formula & space group & theory & remark & ΔE$_{mix}$ vs. I4/m YSc$_4$N$_5$ and I4/m YAl$_4$N$_5$ [meV/atom] \\
\hline
YScAl3N5 & Cm & DFT-LDA & doubtful: it includes the strain energy of another functional's geometry & 45.39 \\
monoclinic YSc$_3$AlN$_5$ & Cm & DFT-LDA & doubtful: it includes the strain energy of another functional's geometry & 56.79 \\